We ran HSE06+rVV10 on r²SCAN+rVV10 geometries on one Pd atom on defect-free freestanding single-layer InSe (remark: the same calculation in r2SCAN+rVV10 missed its lab check) and found that its −ΔE_ads at the most stable site, relative to the free atom is 3.71 eV and its E_TS − E_free atom for penetration through the sheet is -2.40 eV.

We ran r²SCAN on hydrogen displaced off-center from the molybdenum lattice site in molybdenum (Im-3m) and found that its relaxation volume in a 216-site supercell is -5.0 Å^3, its separation between the defect atom and its nearest Mo neighbour is 1.88 Å, its H defect-atom offset from the site center, Δr is 1.26 Å and its Bader net charge of the hydrogen atom forming the defect is -0.41 e.